We ran r2SCAN meta-GGA on NiAs-type CoSb [P6₃/mmc, hexagonal] and found that its magnitude of the Sb quadrupole coupling constant is 143 MHz and its highest ν_NQR(Sb) is 42.9 MHz.

When PrNi₅ [P6/mmm, hexagonal] is calculated with r2SCAN meta-GGA, the interband part of Im ε(ω) at a photon energy of 0.5 eV is 78, the interband part of Im ε(ω) at a photon energy of 0.75 eV is 51, the interband part of Im ε(ω) at a photon energy of 1 eV is 45, the interband part of Im ε(ω) at a photon energy of 1.25 eV is 36, the interband part of Im ε(ω) at a photon energy of 1.5 eV is 30 and the interband part of Im ε(ω) at a photon energy of 2 eV is 24.

When RbSnH [P2₁/m, monoclinic] is calculated with r2SCAN+rVV10, the formation enthalpy is -0.28 eV atom⁻¹.

When RbTl(CO₃)₂ [C2/c, monoclinic] is calculated with r2SCAN meta-GGA, the number of 2p electrons per carbon atom in filled states is 1.4, the occupied C 2p band center relative to the valence band maximum is -5.84 eV, the number of 2p electrons per oxygen atom in filled states is 4.8 and the occupied O 2p band center relative to the valence band maximum is -3.17 eV.

We ran r2SCAN+rVV10 on C₁₈H₈N₅S₂ [P2₁/m, monoclinic] and found that its ⟨q_Bader⟩(C) is 0.20 e, its ⟨q_Bader⟩(H) is 0.11 e, its ⟨q_Bader⟩(N) is -1.30 e and its ⟨q_Bader⟩(S) is 1.00 e.

When Sr₂Ag₃ZnSn₄ [P-4m2, tetragonal] is calculated with r2SCAN meta-GGA, the DOS(E_F) is 0.34 per eV per atom.

We ran r2SCAN meta-GGA on Ba3Au4Ga2 [C2/m] and found that its width of the hyperbolic region is 0.00 eV and its absorptive part ε_2 of the interband dielectric function averaged from 800 to 2500 nm is 34.

When DyMn₂ [Cmcm, orthorhombic] is calculated with r2SCAN meta-GGA, the cell volume per atom is 19.4 Å^3/atom.

We ran HSE06 hybrid DFT on AgGaP₂S₆ [Pbca, orthorhombic] and found that its calculated lowest direct bandgap is 3.33 eV and its calculated energy gap including spin-orbit interaction is 3.32 eV.

When C16H14K2N6O5 [C2] is calculated with r2SCAN+rVV10, the m_dh* is 11 m_0, the effective density of states in the valence band at 300 K is 8.8e+20 cm^-3 and the VB1–VB2 splitting is 0.02 eV.

When C₁₃H₁₅N₃O₂ [P-1, triclinic] is calculated with r2SCAN+rVV10, the cell volume per atom is 8.6 Å^3/atom.

We ran r2SCAN meta-GGA on SrZrSi3O9 [P-6c2] and found that its formation enthalpy is -3.27 eV atom⁻¹.

When C₁₆H₁₂Cl₂O₂S [P-1, triclinic] is calculated with HSE06 hybrid DFT, the calculated lowest direct bandgap is 3.51 eV and the calculated energy gap including spin-orbit interaction is 3.48 eV.

When ScCrCl6 [C2] is calculated with r2SCAN+U+rVV10, the cell volume per atom is 23.9 Å^3/atom.

When FeP2O7 [P-1] is calculated with HSE06 hybrid DFT, the calculated band gap is 1.96 eV.

We ran r2SCAN meta-GGA on MgPdAgAl [F-43m, cubic] and found that its interband part of Im ε(ω) at a photon energy of 0.5 eV is 29, its interband part of Im ε(ω) at a photon energy of 0.75 eV is 7.2, its interband part of Im ε(ω) at a photon energy of 1 eV is 2.8, its interband part of Im ε(ω) at a photon energy of 1.25 eV is 1.4, its interband part of Im ε(ω) at a photon energy of 1.5 eV is 0.95 and its interband part of Im ε(ω) at a photon energy of 2 eV is 1.4.

When V6MoGe [Cmmm] is calculated with r2SCAN meta-GGA, the reflectivity (450 nm) is 54 %, the reflectivity (550 nm) is 53 %, the reflectivity (633 nm) is 56 % and the reflectivity (650 nm) is 56 %.

When NbVNi [Imma, orthorhombic] is calculated with r2SCAN meta-GGA, the colour parameter L* is 81, the a* value is 0.00, the color parameter b* is 2 and the CIELAB chroma C* is 2.

We ran r2SCAN+rVV10 on CH₈BN [Pnma, orthorhombic] and found that its ⟨q_Bader⟩(C) is 0.29 e, its ⟨q_Bader⟩(H) is -0.11 e, its ⟨q_Bader⟩(B) is 1.92 e and its ⟨q_Bader⟩(N) is -1.30 e.

We ran r2SCAN meta-GGA on K₂PdHgH₆ [Fm-3m, cubic] and found that its highest ν_NQR(H) is 0.051 MHz.

When WPd₂Pt₃ [P2/m, monoclinic] is calculated with r2SCAN meta-GGA, the interband part of Im ε(ω) at a photon energy of 0.5 eV is 115, the interband part of Im ε(ω) at a photon energy of 0.75 eV is 77, the interband part of Im ε(ω) at a photon energy of 1 eV is 59, the interband part of Im ε(ω) at a photon energy of 1.25 eV is 45, the interband part of Im ε(ω) at a photon energy of 1.5 eV is 38 and the interband part of Im ε(ω) at a photon energy of 2 eV is 33.

When C₁₁H₉F₂NO₂ [P-1, triclinic] is calculated with r2SCAN+rVV10, the first-neighbor distance r(H–N) is 1.02 Å, the first-neighbor distance r(C–H) is 1.08 Å, the first-neighbor distance r(C–O) is 1.22 Å, the first-neighbor distance r(C–N) is 1.36 Å, the first-neighbor distance r(C–F) is 1.37 Å and the closest C–C contact distance is 1.38 Å.

We ran r2SCAN+rVV10 on C7H8ClNOZn [P212121] and found that its cell volume per atom is 10.5 Å^3/atom.

We ran r2SCAN meta-GGA on TiV5C4 [C2/m] and found that its ⟨q_Bader⟩(Ti) is 1.72 e, its ⟨q_Bader⟩(V) is 1.12 e and its ⟨q_Bader⟩(C) is -1.83 e.